- low-density amorphous InGaZnO4 (4.75 g/cm³), O atom (bonded to 2 Ga and 1 Zn; 3.60 Å from the defect) at an O vacancy (charge +2; the missing O was bonded to 1 In and 3 Zn; nearest metals Zn at 2.0 Å, Zn at 2.5 Å, In at 2.5 Å, Zn at 2.9 Å and Zn at 3.2 Å): r²SCAN (remark: not checked against measurements; a learned potential made the glass; without the cell's charged background, about 0.2 eV higher per unit of positive charge; with the core hole its sign may differ) O 1s BE shift (initial state only) vs. mean O BE of the defect-free film 0.11 eV, O 1s BE shift (initial state only, same atom, defective minus pristine) -0.09 eV
- (0001) face of beta-Si3N4 carrying 6.0 NH2 and 6.0 NH groups per square nanometer, etch step (*N)ZrF3 + HCl(g) → *NH + ZrClF3(g) (HCl breaking the last Zr-N back bond; once the site has reacted with 2 HF; Zr in place of the reacting Si atom; the site also has a dative bond to *NH2), 1.50 nm² supercell: r2SCAN+rVV10 zero-point vibrational energy (ZPVE) correction to the reaction energy, with reactants and products at infinite separation 0.09 eV
- bare Ni(111), ordered monolayer of the phosphonic acid C18H39O3P (R-PO(OH)2 → RPO3* + H2, R = octadecyl), 3.85 molecules per nm², 1 per cell: optB88-vdW on rev-vdW-DF2 geometries (remark: not checked against measurements; uncertain by about 0.2 μB) spin moment of the ferromagnetic slab after coating minus that before 0.5 μB per molecule
- silylation Pt(CH3)2(cod) + SiHCl3 = Pt(SiCl3)(CH3)(cod) + CH4, gas phase, cod: 1,5-cyclooctadiene: PW6B95-D3(BJ)//ωB97X-D3(BJ) (remark: not checked against measurements) reaction enthalpy ΔH_r (298 K) -141.2 kJ/mol